Simulation summary

matlockite-type BaBrF (space group P4/nmm) was studied in r2SCAN+U ΔSCF, scaled to measurement, where its estimated energy of the first 4f–5d absorption band of Eu²⁺ equals 3.48 eV. Within r2SCAN+U ΔSCF, scaled to measurement, Sr₂Lu₆O₁₁ (space group P1) is found to have an estimated energy of the first 4f–5d absorption band of Eu²⁺ of 2.21 eV.